Computed values

Within r2SCAN-D4//ωB97X-D3(BJ), gaseous WCl5(thf)⁻ (triplet, anion of: pentachloro(tetrahydrofuran)tungsten) (remark: the singlet is spin-contaminated, so the true gap is probably about twice this) is found to have a relative electronic energy of the singlet (triplet = 0) of 0.33 eV.